Calculated properties

| Formula | Symmetry | System | observed | Functional | Remark | Result |
|---|---|---|---|---|---|---|
| LuYLa4O9 | Cm, monoclinic | - | - | MACE-MPA-0 (machine-learned potential) | - | ΔH_f -3.6 eV per atom |
| SrBaGe2O6 | P4/mmm, tetragonal | - | - | DFT-PBE | - | G_Hill 109.1 GPa; Young's modulus (Voigt–Reuss–Hill average) 262.4 GPa; elastic stiffness constant C11 250.3 GPa; elastic stiffness constant C12 97.37 GPa; elastic stiffness constant C13 94.06 GPa; elastic stiffness constant C33 250.8 GPa |
| PdWGe | P-62m, hexagonal | - | - | BLYP | doubtful: it includes the strain energy of another functional's geometry | ΔH_f 0.3 eV per atom |
| PtCoSi2 | Pm, monoclinic | - | - | DFT-r2SCAN | doubtful: it includes the strain energy of another functional's geometry | ΔH_f -0.6 eV per atom |
| NbPb2LaO6 | Pmm2, orthorhombic | - | - | DFT-PBE | - | ΔH_f -2.2 eV per atom |
| TiHfGe2O8 | Immm, orthorhombic | - | - | DFT-r2SCAN | - | average volume per atom 10 Å^3/atom |
| Ni2FeCrP2 | P-62m, hexagonal | +3% (0001) biaxial strain | - | DFT-PBE | - | relative change in the (0001) interplanar spacing -2.485 % |
| Co3MgO4 | Pm, monoclinic | - | - | PET-OMat-S (machine-learned potential) | - | lowest zone-center optical phonon frequency (negative if imaginary) 82.71 1/cm |
| rock-salt SiC | - | - | SiC (phase not stated): shear modulus 170 GPa (polycrystal, 298 K), Young's modulus 400 GPa (fibre) | PET-OMAD-S (machine-learned potential) | - | G_Hill 283.3 GPa; Young's modulus (Voigt–Reuss–Hill average) 622.7 GPa; relative total energy (P63mc phase taken as zero) 657.3 meV/atom |
| RuMnV2 | P4/mmm, tetragonal | - | - | vdW-DF-cx | - | average volume per atom 12 Å^3/atom |
| Sb2SSeTe | R3m, rhombohedral | -2.25% (0001) biaxial strain | - | PBE0 | doubtful: the step to a band edge, which was taken from another method's bands, may not hold here | theoretical band gap 1.0 eV |
| hcp Al | P63/mmc, hexagonal | - | - | PET-OMAD-S (machine-learned potential) | without LO-TO splitting | maximum zone-center phonon frequency (no LO-TO splitting) 305 1/cm |